Calculated properties

r²SCAN predicts that barium hexagallate (space group P6₃mc, #186) has a refractive index for light polarized perpendicular to the c axis of 1.991 and a n (E ∥ c) of 1.969.
r²SCAN predicts that HgBeSe2 (space group I-42d) has a refractive index for light polarized perpendicular to the c axis of 2.864 and a n (E ∥ c) of 2.690.
r²SCAN gives K₂PbP₄O₁₂ (space group I4̄, #82) a refractive index for light polarized perpendicular to the c axis of 1.613 and a n (E ∥ c) of 1.619.
r²SCAN gives La₃CuSnS₇ (space group P6₃, #173) a refractive index for light polarized perpendicular to the c axis of 2.622 and a n (E ∥ c) of 2.570.
r²SCAN predicts that CuScAs₂O₇ (space group C2, #5) has a refractive index for light polarized at θ = 60° from z and φ = 180° from x of 1.925, an index of refraction for b-polarized light of 2.059 and a refractive index for light polarized at θ = 30° from z and φ = 0° from x of 2.162.
r²SCAN gives BaAg₂GeSeS₃ (space group Cm, #8) a refractive index for light polarized at θ = 87° from z and φ = 180° from x of 2.358, an index of refraction for b-polarized light of 2.584 and a refractive index for light polarized at θ = 3° from z and φ = 0° from x of 2.611.
r²SCAN predicts that Si₂Te₃S (space group Cm, #8) has a refractive index for light polarized at θ = 0° from z and φ = 0° from x of 2.161, a refractive index for light polarized along the a axis of 2.491 and an index of refraction for b-polarized light of 2.787.
r²SCAN gives MgZn₂S₃ (space group Cmc2₁, #36) a refractive index for light polarized along the a axis of 2.175, an index of refraction for b-polarized light of 2.175 and a n (E ∥ c) of 2.200.
r2SCAN and r2SCAN+rVV10 predicts that CsC₄O₃SF₉ (space group P2₁, #4) has an index of refraction for b-polarized light of 1.428, a refractive index for light polarized at θ = 85° from z and φ = 180° from x of 1.430 and a refractive index for light polarized at θ = 5° from z and φ = 0° from x of 1.441.
r²SCAN predicts that calcium borohydride borate (space group Cmc2₁, #36) has a refractive index for light polarized along the a axis of 1.698, an index of refraction for b-polarized light of 1.680 and a n (E ∥ c) of 1.690.
r²SCAN gives BaSrCaMgSi₂O₈ (space group P3m1, #156) a refractive index for light polarized perpendicular to the c axis of 1.763 and a n (E ∥ c) of 1.806.
r²SCAN predicts that Zr₂ON₂ (space group P1, #1) has a refractive index for light polarized at θ = 47° from z and φ = −38° from x of 2.632, a refractive index for light polarized at θ = 56° from z and φ = −166° from x of 2.648 and a refractive index for light polarized at θ = 62° from z and φ = 82° from x of 2.677.
r2SCAN and r2SCAN+rVV10 predicts that ZnInAlSe₄ (space group I4̄, #82) has a refractive index for light polarized perpendicular to the c axis of 2.523 and a n (E ∥ c) of 2.510.
r2SCAN and r2SCAN+rVV10 predicts that Zn₃In₂Te₆ (space group R3, #146) has a refractive index for light polarized perpendicular to the c axis of 2.903 and a n (E ∥ c) of 2.884.
r²SCAN predicts that Bi₆TiO₈(PO₄)₂ (space group C2, #5) has a refractive index for light polarized at θ = 69° from z and φ = 0° from x of 2.171, an index of refraction for b-polarized light of 2.235 and a refractive index for light polarized at θ = 21° from z and φ = 180° from x of 2.258.
r2SCAN and r2SCAN+rVV10 predicts that potassium trisulfide (space group Cmc2₁, #36) has a refractive index for light polarized along the a axis of 2.167, an index of refraction for b-polarized light of 1.768 and a n (E ∥ c) of 1.942.
r²SCAN predicts that Cd₄TeSeS₂ (space group I4̄2m, #121) has a refractive index for light polarized perpendicular to the c axis of 2.521 and a n (E ∥ c) of 2.515.
r²SCAN gives Ag2CdSiS4 (space group Pmn21) a refractive index for light polarized along the a axis of 2.361, an index of refraction for b-polarized light of 2.401 and a n (E ∥ c) of 2.446.
r²SCAN gives Ag₂In₂GeS₆ (space group Cc, #9) an index of refraction for b-polarized light of 2.405, a refractive index for light polarized at θ = 53° from z and φ = 0° from x of 2.462 and a refractive index for light polarized at θ = 37° from z and φ = 180° from x of 2.483.
r²SCAN predicts that SnTeO₄ (space group Pnc2, #30) has a refractive index for light polarized along the a axis of 2.340, an index of refraction for b-polarized light of 2.344 and a n (E ∥ c) of 2.166.
r²SCAN predicts that NaMg₄V₃O₁₂ (space group I4̄2d, #122) has a refractive index for light polarized perpendicular to the c axis of 1.883 and a n (E ∥ c) of 1.811.
r²SCAN gives MgS (space group R3m) a refractive index for light polarized perpendicular to the c axis of 1.933 and a n (E ∥ c) of 1.950. Experiment gives MgS (B1, Fm-3m) a refractive index of 2.271 (at 589 nm). Experiment gives MgS (Fm-3m) a refractive index of 2.268 (at 589 nm, 298 K).
r²SCAN predicts that ZnIn₂TeS₃ (space group P1, #1) has a refractive index for light polarized at θ = 69° from z and φ = 139° from x of 2.511, a refractive index for light polarized at θ = 51° from z and φ = 31° from x of 2.533 and a refractive index for light polarized at θ = 47° from z and φ = −109° from x of 2.555.
r²SCAN predicts that ZrSnSi₂O₇ (space group C2, #5) has a refractive index for light polarized at θ = 1° from z and φ = 0° from x of 1.903, an index of refraction for b-polarized light of 1.984 and a refractive index for light polarized at θ = 89° from z and φ = 180° from x of 2.042.